Computed values

According to r2SCAN meta-GGA, Y4Lu2WO12 [P-1] (remark: doubtful) has a hole conductivity effective mass (directional harmonic mean) of 2.262 m₀.